Computed values

## gaseous IrCl(CO)⁺, doublet, cation of: carbonylchloroiridium
ωB97X-D3(BJ) results
stockholder (Hirshfeld) charge on Ir: 0.62 e
stockholder (Hirshfeld) charge on Cl: 0.13 e
net Hirshfeld charge on coordinated CO: 0.25 e
Hirshfeld spin population ρ_spin(Ir): 0.81
Hirshfeld spin population ρ_spin(Cl): 0.20
spin population (Hirshfeld) of coordinated CO: -0.01

## gaseous IrOCl2, name: dichlorooxoiridium
ωB97X-D3(BJ) results
stockholder (Hirshfeld) charge on Ir: 0.38 e
stockholder (Hirshfeld) charge on O: -0.17 e
Hirshfeld charge on each Cl atom: -0.10 e
Hirshfeld spin population ρ_spin(Ir): 0.58
Hirshfeld spin population ρ_spin(O): 0.37
Hirshfeld N_α − N_β for each Cl atom: 0.02

## gaseous IrI2⁻, triplet, anion of: iridium diiodide
ωB97X-D3(BJ) results
stockholder (Hirshfeld) charge on Ir: -0.21 e
Hirshfeld charge on each I atom: -0.40 e
Hirshfeld spin population ρ_spin(Ir): 1.80
Hirshfeld N_α − N_β for each I atom: 0.10

## gaseous IrMe2⁻, singlet, anion of: dimethyliridium
ωB97X-D3(BJ) results
remark: a ground state's spin is unsure
stockholder (Hirshfeld) charge on Ir: -0.41 e
Hirshfeld partial charge on each Me ligand: -0.30 e

## gaseous IrF(CO)2, name: dicarbonylfluoroiridium
ωB97X-D3(BJ) results
stockholder (Hirshfeld) charge on Ir: 0.22 e
stockholder (Hirshfeld) charge on F: -0.27 e
net charge on each carbonyl ligand from Hirshfeld population analysis: 0.02 e

## gaseous IrCp(NH3)⁺, doublet, cation of: ammine(cyclopentadienyl)iridium
ωB97X-D3(BJ) results
stockholder (Hirshfeld) charge on Ir: 0.27 e
total Hirshfeld charge of the cyclopentadienyl group: 0.35 e
net charge on the ammine ligand from Hirshfeld population analysis: 0.38 e
Hirshfeld spin population ρ_spin(Ir): 0.72
Hirshfeld spin on Cp: 0.25
spin population on the ammine ligand from Hirshfeld analysis: 0.04

## gaseous IrO(OH)2⁺, singlet, cation of: dihydroxooxoiridium
ωB97X-D3(BJ) results
stockholder (Hirshfeld) charge on Ir: 0.85 e
Hirshfeld charge of the lone O atom attached to the central Ir atom: -0.01 e
sum of the O and H Hirshfeld charges in each hydroxo ligand: 0.08 e

## gaseous Ir(acac)(cod)⁻, doublet, anion of: (acetylacetonato)(1,5-cyclooctadiene)iridium
ωB97X-D3(BJ) results
stockholder (Hirshfeld) charge on Ir: 0.29 e
Hirshfeld partial charge on the acetylacetonate (acac) group: -0.86 e
Hirshfeld charge on the 1,5-cyclooctadiene ligand: -0.43 e
Hirshfeld spin population ρ_spin(Ir): 0.00
Hirshfeld spin population on the acetylacetonato ligand: 0.98
Hirshfeld spin population on the 1,5-cyclooctadiene ligand: 0.02

## gaseous Ir(OH)⁻, quartet, anion of: hydroxoiridium
ωB97X-D3(BJ) results
remark: a ground state's spin is unsure
stockholder (Hirshfeld) charge on Ir: -0.62 e
Hirshfeld charge on the hydroxyl group: -0.38 e
Hirshfeld spin population ρ_spin(Ir): 2.78
Hirshfeld spin on the coordinated OH group: 0.22

## gaseous IrFCl⁺, quintet, cation of: chlorofluoroiridium
ωB97X-D3(BJ) results
stockholder (Hirshfeld) charge on Ir: 0.96 e
stockholder (Hirshfeld) charge on F: -0.12 e
stockholder (Hirshfeld) charge on Cl: 0.16 e
Hirshfeld spin population ρ_spin(Ir): 3.13
Hirshfeld spin population ρ_spin(F): 0.32
Hirshfeld spin population ρ_spin(Cl): 0.56

## gaseous IrOBr2⁻, triplet, anion of: dibromooxoiridium
ωB97X-D3(BJ) results
stockholder (Hirshfeld) charge on Ir: 0.07 e
stockholder (Hirshfeld) charge on O: -0.31 e
Hirshfeld charge on each Br atom: -0.38 e
Hirshfeld spin population ρ_spin(Ir): 1.17
Hirshfeld spin population ρ_spin(O): 0.69
Hirshfeld N_α − N_β for each Br atom: 0.07

## gaseous IrI4, name: iridium tetraiodide
ωB97X-D3(BJ) results
stockholder (Hirshfeld) charge on Ir: 0.10 e
min. signed Hirshfeld charge on one I atom: -0.06 e
most positive I net atomic charge by Hirshfeld partitioning: 0.01 e
Hirshfeld spin population ρ_spin(Ir): 0.54
lowest Hirshfeld atomic spin density among the I atoms: 0.07
highest I Hirshfeld spin population: 0.16

## gaseous Ir(allyl)(CO)⁺, doublet, cation of: (allyl)(carbonyl)iridium
ωB97X-D3(BJ) results
stockholder (Hirshfeld) charge on Ir: 0.47 e
sum of Hirshfeld atomic charges over the allyl ligand: 0.36 e
net Hirshfeld charge on coordinated CO: 0.17 e
Hirshfeld spin population ρ_spin(Ir): 0.98
Hirshfeld spin population on the allyl ligand: 0.01
spin population (Hirshfeld) of coordinated CO: 0.01

## gaseous Ir(hfac)(cod)⁻, doublet, anion of: (1,5-cyclooctadiene)(hexafluoroacetylacetonato)iridium
ωB97X-D3(BJ) results
stockholder (Hirshfeld) charge on Ir: 0.29 e
Hirshfeld charge on the hexafluoroacetylacetonato ligand: -0.97 e
Hirshfeld charge on the 1,5-cyclooctadiene ligand: -0.32 e
Hirshfeld spin population ρ_spin(Ir): 0.00
Hirshfeld spin population on the hexafluoroacetylacetonato ligand: 0.98
Hirshfeld spin population on the 1,5-cyclooctadiene ligand: 0.01

## gaseous IrH(PF3)⁻, doublet, anion of: hydrido(trifluorophosphine)iridium
ωB97X-D3(BJ) results
stockholder (Hirshfeld) charge on Ir: -0.42 e
stockholder (Hirshfeld) charge on H: -0.23 e
sum of Hirshfeld atomic charges over the PF₃ ligand: -0.35 e
Hirshfeld spin population ρ_spin(Ir): 1.03
Hirshfeld spin population ρ_spin(H): 0.00
Hirshfeld spin population on the trifluorophosphine ligand: -0.04

## gaseous IrHF3⁻, triplet, anion of: trifluorohydridoiridium
ωB97X-D3(BJ) results
stockholder (Hirshfeld) charge on Ir: 0.13 e
stockholder (Hirshfeld) charge on H: -0.12 e
min. signed Hirshfeld charge on one F atom: -0.44 e
most positive F net atomic charge by Hirshfeld partitioning: -0.28 e
Hirshfeld spin population ρ_spin(Ir): 1.62
Hirshfeld spin population ρ_spin(H): 0.00